DFT results

Formula, System, Theory, Mo-F bond length (bond that breaks during the reaction) [Å], Mayer bond order for the molybdenum–fluorine bond that undergoes cleavage in the reaction, H-N bond length (bond that breaks during the reaction) [Å], Mayer bond order for the hydrogen–nitrogen bond that undergoes cleavage in the reaction, r(Mo–N) for the bond made in the reaction [Å], Bond order (Mayer) of the Mo–N bond formed on going from reactants to products
entrance-channel complex of the gas-phase MoF5 + N2H4 → Mo(NH2NH)F4 + HF protolysis, doublet, ωB97X-D3(BJ), 1.89, 0.86, 1.02, 0.98, 2.23, 0.60